Computed values

At the r2SCAN level, an In atom (with a share of the trapped electrons; neighbours O at 2.16, 2.18 and 2.19 Å; nearest metal Ga at 3.07 Å; 2.86 Å from the defect) at interstitial H (charge -1; as a hydroxyl; nearest metals Zn at 2.4 Å, In at 2.7 Å, Zn at 2.8 Å, In at 2.9 Å and In at 2.9 Å) in low-density non-crystalline InGaZnO4 (mass density 5.24 g/cm³) (remark: not checked against measurements; a learned potential made the glass; it may ionize in a larger cell; metals trap two of the electrons, and in HSE06 such forms are almost never as stable as charge +1; without the cell's charged background, about 0.2 eV higher per unit of positive charge; with the core hole its sign may differ) shows an initial-state In 1s binding-energy shift (relative to its element's mean in the defect-free film) of 0.14 eV and an initial-state In 1s binding-energy shift (relative to the same atom without the defect) of -0.18 eV.